{"formula": "hydroxylated (0001) slab of hexagonal La2O3 (OH coverage: 10.0 nm⁻²)", "case": "C atom (bonded to 2 O and C, and to O of the surface) of intact adsorbed acetic acid, coverage 0.83 per nm²", "xc": "r2SCAN on r2SCAN+rVV10 geometries", "remark": "one of several forms of this termination; the surface is metastable, as it has a lower form; at best metastable, as a reacted form is lower; a bond of the surface opens", "atoms-in-molecules (AIM) charge on C in the ground state [e]": 1.64}
{"formula": "the product complex of the gas-phase ligand exchange Nb((CH3)3CN)(N(CH3)2)3 + AlH(CH3)2 → NbH((CH3)3CN)(N(CH3)2)2 + Al(N(CH3)2)(CH3)2", "case": "singlet", "xc": "PW6B95-D3(BJ)//ωB97X-D3(BJ)", "remark": "not checked against measurements", "H_rel (298 K, separated reactants as zero) [kJ mol⁻¹]": -187.5}
{"formula": "hydroxylated monoclinic HfO2(-111), with 2.3 terminal OH and 2.3 bridging OH per nm²", "case": "band of the antisymmetric Hf-O stretch of O bonded to three Hf (mixed with the skeletal bend at Hf bonded to seven O; antisymmetric Hf-O stretch of O bonded to two Hf; one mode per cell) at the reacting site before the step (O)2HfCl2* + H2O → (O)2HfCl(OH)* + HCl (earlier: HfCl4 binds at O-H and loses Cl as HCl, then the grafted group loses Cl as HCl to another O-H), 1.3 nm² cell", "xc": "r2SCAN+rVV10", "remark": "not checked against measurements; less sure, as it couples to atoms that were held", "out-of-plane IR intensity per cell [km/mol]": 21}
{"formula": "fluorinated (0001)-oriented alpha-phase Al2O3, fluorine areal density 10.2×10¹⁴ cm⁻²", "case": "ligand transfer F* + SiCl(CH3)3 → Cl* + SiF(CH3)3, which hands Cl to a top Al atom (originally bonded to 2 O and 2 F), 1.37 nm² cell", "xc": "ωB97M-V//r2SCAN+rVV10", "remark": "not checked against measurements; the starting site has a lower form", "E_ads before reaction (negative = bound) [eV]": -0.86, "ΔE (separated reactants → separated products) [eV]": -0.21, "energy of the adsorbed product state with respect to the separated reactants [eV]": -1.15, "reaction energy of the product desorption step [eV]": 0.94}
{"formula": "superlattice of alternating rutile TiO2 and HfO2 layers in the (101) orientation", "case": "3 and 1 cation planes in turn, stress-free, space group Pc, the ideal rutile cell's axes, single domain at 0 K and fixed strain", "xc": "DFT-PBEsol", "remark": "the same calculation in r2SCAN+rVV10 missed its lab check; the rutile cell can't hold a distortion that may lower it; functionals disagree on whether it's polar; the cell is polar, so this may be a frozen ferroelectric's response; undoped rutile TiO2 comes out much too soft", "lowest principal static dielectric constant": 107, "middle eigenvalue of ε_static": 149, "largest principal static dielectric constant": 178}
{"formula": "Ge-I", "case": "C–S defect pair (C(Ge)–S(Ge)), at the measured lattice, charge 0, C3v symmetry, local vibrational mode: the 2nd highest of 2", "xc": "DFT-r2SCAN", "harm. freq. [1/cm]": 300, "ω_harm (64-site cell, 1 k-point) [1/cm]": 317}
{"formula": "an extra Mo atom in amorphous Al2SiO5", "case": "charge +2, mean over cells", "xc": "DFT-r2SCAN", "remark": "a learned potential made the glass", "Mo Bader charge, initial configuration of migration [e]": 1.45, "total spin magnetic moment at the initial NEB endpoint [μB]": 4, "nearest-neighbor distance of Mo in the initial state of migration [Å]": 2.12, "deformation energy of the glass, initial site of the hop [eV]": 2.16}
{"formula": "the aqueous oxidation of the Ga-As bond of Ga(OH)2(H2O)-AsH2 (a cluster model of GaAs) by Br2", "case": "3 further explicit waters, etchant at 1 mol/L, an alternative to the lowest path found, multistep oxidation", "xc": "LC-ωPBE-D3(BJ)/SMD//B3LYP-D4", "remark": "this method missed its lab check; rough, as a constrained structure stands in for a saddle; the metal has fewer neighbors than in many solids, so may react far more easily than its film; the metal may hold too few waters; ωB97M-V's barriers on metals are below measured ones", "ΔG‡(25 °C, largest rise from reactants or any earlier minimum) [kJ mol⁻¹]": 24.2}
{"formula": "amorphous In-Zn oxide (In:Zn = 2:1)", "case": "O atom (bonded to 3 In and 1 Zn; 3.32 Å from the defect) at interstitial H (charge +1; as a hydroxyl; nearest metals In at 2.6 Å, In at 2.6 Å, In at 2.6 Å, In at 2.7 Å and Zn at 2.8 Å)", "xc": "DFT-r2SCAN", "remark": "such values missed their lab check; a learned potential made the glass; includes a lasting rearrangement of the glass", "oxygen-17 quadrupolar coupling C_Q [MHz]": -2.25, "η_Q": 0.68}
{"formula": "sphalerite-type AlN with Dy occupying 25% of the cation sublattice", "case": "stress-free, one quasi-random Al36Dy12N48 cell", "xc": "DFT-r2SCAN", "remark": "not checked against measurements", "energy relative to the wurtzite-type (B4) structure [meV per formula unit]": 110.2}
{"formula": "ZrN", "sg": "Fm-3m, no. 225", "case": "Zr-site Be (Be(Zr)), rich limits set by the pure elements or spontaneous vacancies, ignoring other compounds", "xc": "DFT-r2SCAN", "remark": "not checked against measurements", "heat of solution of bulk beryllium at the Zr-rich limit [eV]": 2.55, "heat of solution of bulk beryllium at the N-rich limit [eV]": 0.33}
{"formula": "low-cristobalite SiO2(101) (single-silanol coverage: 4.9 nm⁻²)", "case": "band of the Si-O stretch of OH bonded to In and Si (mixed with the motion of the slab's own bonds; one mode per cell) at the reacting site before the step In-O-H* + HfCl4 → In-O-HfCl3* + HCl (earlier: InMe3 binds at O-H and loses Me as CH4, then H2O replaces the grafted group's Me with OH, releasing CH4 (twice)), 1.6 nm² cell", "xc": "rev-vdW-DF2", "remark": "not checked against measurements", "out-of-plane IR intensity per cell [km/mol]": 18}